DFT results

Cu3TeS3I (R3m)
functional: r²SCAN+rVV10
cell volume per atom: 21.2 Å3/atom

Rb2PbO2F2 (#55)
functional: r2SCAN meta-GGA
cell volume per atom: 18.9 Å3/atom